DFT results

crystal, space group, system, method, result
TiMo, "Cmme, No. 67", -, GGA-PBEsol, calculated electronic band gap 0.00 eV
Y2Ga3Al3, "Pmmm, No. 47", -, r2SCAN meta-GGA, formation energy per atom -0.49 eV/atom
TlMgGaI2Br4, "C2, No. 5", -, DFT-LDA, average volume per atom 30.8 Å^3/atom
HfTa3Rh4, Cm, +0.8% biaxial strain in the (001) plane, GGA-PBEsol, average volume per atom 16.1 Å^3/atom